formula	system	functional	highest Hirshfeld spin population on one tert-butylimido ligand	minimum Hirshfeld spin population on a single dimethylamido ligand	maximum Hirshfeld spin population on a single dimethylamido ligand
gaseous Mo(NtBu)2(NMe2)2⁺	doublet, cation of: bis(tert-butylimido)bis(dimethylamido)molybdenum	ωB97X-D3(BJ)	0.11	0.13	0.87